Computed values

| compound | space group | case | theory | result |
|---|---|---|---|---|
| rhombohedral Ta6Co7 | R-3m, no. 166 | +4.5% shear strain between [11-20] and [1-100] | DFT-PBEsol | DOS near E_F (about ±0.4 eV) 1.117 states/eV per atom; E_strained − E_unstrained 10.88 meV per atom; shear stress 5.878 GPa |
| hexagonal MoReTe4 | P-6m2, no. 187 | at 0.5 GPa | rVV10 | volumetric change -1.365 % |